DFT results

trigonal yttrium oxyfluoride, substitutional Zr impurity at the Y site (Zr$_{Y}$); DD-RSH-CAM; nearest-neighbor Zr-O distance (charge state +1) 2.05 Å; Δr(Zr) from the lattice site, q = +1 0.13 Å; nearest-neighbor Zr-O distance (charge state 0) 2.16 Å; Δr(Zr) from the lattice site, q = 0 0.10 Å; nearest-neighbor Zr-O distance (charge state -1) 2.32 Å; Δr(Zr) from the lattice site, q = -1 0.05 Å
o-hafnium oxide (#29), substitutional Zr impurity at the Hf site (Zr$_{Hf}$); DD-RSH-CAM (remark: this charge state isn't settled); nearest-neighbor Zr-O distance (charge state +2) 2.00 Å; Δr(Zr) from the lattice site, q = +2 0.29 Å; nearest-neighbor Zr-O distance (charge state 0) 2.03 Å; Δr(Zr) from the lattice site, q = 0 0.01 Å; nearest-neighbor Zr-O distance (charge state -4) 2.08 Å; Δr(Zr) from the lattice site, q = -4 0.47 Å
indium gallium zinc oxide (#160), substitutional Zr impurity at the Zn site (Zr$_{Zn}$); DD-RSH-CAM; nearest-neighbor Zr-O distance (charge state +2) 1.97 Å; Δr(Zr) from the lattice site, q = +2 0.05 Å
zircon-type hafnium silicate, substitutional Zr impurity at the Hf site (Zr$_{Hf}$); r²SCAN; nearest-neighbor Zr-O distance (charge state -1) 2.19 Å; Δr(Zr) from the lattice site, q = -1 0.00 Å
B4 zinc oxide, substitutional Zr impurity at the Zn site (Zr$_{Zn}$); DD-RSH-CAM; nearest-neighbor Zr-O distance (charge state +2) 1.96 Å; Δr(Zr) from the lattice site, q = +2 0.05 Å
Cu2O (Pn-3m), Zr on Cu's site; r²SCAN; nearest-neighbor Zr-O distance (charge state +3) 2.01 Å; Δr(Zr) from the lattice site, q = +3 1.25 Å; nearest-neighbor Zr-O distance (charge state +1) 2.01 Å; Δr(Zr) from the lattice site, q = +1 1.65 Å
alpha-alumina (#167), substitutional Zr impurity at the Al site (Zr$_{Al}$); r²SCAN; nearest-neighbor Zr-O distance (charge state 0) 1.99 Å; Δr(Zr) from the lattice site, q = 0 0.18 Å; nearest-neighbor Zr-O distance (charge state -1) 2.09 Å; Δr(Zr) from the lattice site, q = -1 0.17 Å